crystal & space group & system & theory & result \\
\hline
SnGeCSe & R3m, #160 & - & PBE+D3(BJ) & DOS within ~0.2 eV of EF 0.409 states/eV per atom; Fermi velocity averaged over the Fermi surface 6.799 10⁵ m/s \\
MgAg & R-3m, #166 & ε_biax = -3% in the (0001) plane & r2SCAN+D4 & DOS within ~0.2 eV of EF 0.300 states/eV per atom; Fermi velocity averaged over the Fermi surface 11.20 10⁵ m/s; strain energy per atom 16.93 meV per atom; direction-averaged in-plane stress σip (positive for tension) -5.029 GPa \\
In2Ga2SeTe3 & Pmm2, #25 & external pressure of 4.5 GPa & vdW-DF2 & DOS within ~0.2 eV of EF 0.367 states/eV per atom \\
ZrAgZnC2 & I-4m2, #119 & ε_biax = -2.4% in the (001) plane & PBEsol & DOS within ~0.2 eV of EF 0.423 states/eV per atom; strain energy per atom 14.13 meV per atom; direction-averaged in-plane stress σip (positive for tension) -5.241 GPa \\
NbAl2 & I4/mmm, #139 & - & PBEsol & DOS within ~0.2 eV of EF 0.731 states/eV per atom; Fermi velocity averaged over the Fermi surface 4.417 10⁵ m/s \\
In2GaSe4 & - & nanosheet, both in-plane lattice constants changed by +1.5% & PBEsol & DOS within ~0.2 eV of EF 0.410 states/eV per atom; strain energy per atom 2.537 meV per atom; average in-plane stress σ2D (+ tensile, − compressive) 1.421 N/m \\
TaNb2P3 & Immm, #71 & - & LDA & DOS within ~0.2 eV of EF 0.634 states/eV per atom \\
MnFePtAl & F-43m & - & RPBE & DOS within ~0.2 eV of EF 0.589 states/eV per atom; Fermi velocity averaged over the Fermi surface 1.557 10⁵ m/s; DOS spin polarization near EF 77.25 %; largest on-site spin moment 3.075 Bohr magnetons \\